Simulation summary

orthorhombic NbCoP(210) (Pnma)
functional: PET-MAD
energy of the NH3 dissociation transition state, optimised and evaluated with a machine-learned interatomic potential: 0.35 eV
machine learning force field (MLFF) energy of nondissociative NH3 adsorption at MLFF-relaxed geometries: -1.16 eV
NH3 dissociation final-state energy EFS (adjacent fragments, ML potential energies and geometries): -0.98 eV